First-principles data

crystal & symmetry & method & square root of the one-axis MSD of hydrogen atoms at 298 K calculated with the r²SCAN functional [Å] \\
\hline
francium cesium hydride Fr$_{2}$CsH$_{3}$ & P-3m1 & r2SCAN, harmonic & 0.240 \\